First-principles data

Q: What does r2SCAN+rVV10 with HSE06 band edges give for interstitial Au in SrAu2S2 (I41/amd)?
A: The unpaired electron count at charge +1 is 0.00, the unpaired electron count at charge 0 is 1, the unpaired electron count at charge -1 is 0.00, the unpaired electron count at charge -2 is 1 and the unpaired electron count at charge -3 is 0.00.

Q: What does HSE06 give for a nitrogen dopant on an oxygen site neighboring a silicon dopant on a zirconium site (NO–SiZr) in monoclinic zirconia (P2$_{1}$/c, #14)?
A: The metastable (2+/1+) level relative to the valence band maximum is 2.37 eV, the metastable (2+/1+) level's depth below the conduction band minimum is 2.84 eV, the metastable (1+/0) level relative to the valence band maximum is 2.58 eV, the metastable donor ionization energy (1+/0) is 2.63 eV, the metastable acceptor ionization energy (0/1-) is 1.82 eV and the metastable (0/1-) level's depth below the conduction band minimum is 3.39 eV.

Q: What does r2SCAN+rVV10 with HSE06 band edges give for hydrogen in an interstitial position (H$_{\mathrm{i}}$) in HgInAsSe (R3m, #160) (optimal growth conditions for forming the defect)?
A: The formation energy with the Fermi level at midgap is 0.98 eV.

Task: estimate the r2SCAN with HSE06 band edges result for a silicon dopant on a phosphorus site (SiP) in Ag$_{3}$Sn$_{2}$Ge$_{3}$P$_{6}$ (I-43m, #217) (optimal growth conditions for forming the defect).
Answer: charge-state 0 formation energy (E$_{F}$ at the VB maximum) 0.79 eV and charge-state -1 formation energy (E$_{F}$ at the VB maximum) 0.82 eV

Task: estimate the r2SCAN+U result for the (100) surface plane of FeTiTaO$_{6}$ (P4$_{2}$nm, #102) (top layer 3 O, then FeTiTa, from the bulk band edges).
Answer: IP 7.99 eV

Q: What does PBE0 give for a nitrogen dopant on an oxygen site neighboring a strontium dopant on a lanthanum site (NO–SrLa) in A-lanthanum oxide (remark: the host may rearrange around N_O–Sr_La(+2); the host may rearrange around N_O–Sr_La(+1))?
A: The (2+/1+) level relative to the valence band maximum is 2.25 eV.

Q: What does r2SCAN+rVV10 give for In2Te5 (C2/m)?
A: The calculated E$_{g}$ (1L) is 1.35 eV, the calculated lowest single-layer direct bandgap is 1.59 eV and the calculated monolayer band gap with spin-orbit coupling is 1.29 eV.

Q: What does HSE06 give for the (010) surface of LaSi2P6 (Cmc21) (ending in 3 P over LaP3, from the bulk band edges)?
A: The electron affinity χ is 3.83 eV.

Task: estimate the r2SCAN+rVV10 result for the (100) surface of Al2SeS2 (I41md) (ending in Al over half a plane of S and Al2Se2S2, from the bulk band edges).
Answer: electron affinity χ 2.94 eV

Task: estimate the r2SCAN+rVV10 with HSE06 band edges result for interstitial potassium (K$_{\mathrm{i}}$) in K$_{3}$BAs$_{2}$ (C2/c, #15).
Answer: (1+/0) level relative to the valence band maximum 1.97 eV and donor ionization energy (1+/0) 0.14 eV

Q: What does HSE06 give for the (10-1) surface plane of BaSn$_{2}$O$_{2}$(OH)$_{2}$ (P2$_{1}$/m, #11) (top layer H (out of OH), then O (out of OH) and H, from the bulk band edges)?
A: The electron affinity χ is 1.84 eV.

Q: What does r2SCAN+U give for the (11-20) surface plane of NiGa$_{2}$SnO$_{6}$ (R3, #146) (top layer O, then O, O and NiGa$_{2}$Sn, from the bulk band edges)?
A: The electron affinity χ is 5.24 eV.